Formula & Symmetry & Case & Theory & Remark & σ$_{uniaxial}$ (tensile > 0) [GPa] \\
\hline
MgGePBi & R3m, No. 160 & -0.8% uniaxial strain along [1-100] & PBE & doubtful: the k-mesh, or the interpolation on it, may be too coarse & -0.663 \\
PbGe$_{3}$Si$_{2}$N$_{8}$ & Pm, No. 6 & -2.4% uniaxial strain along [010] & PBE & - & -8.533 \\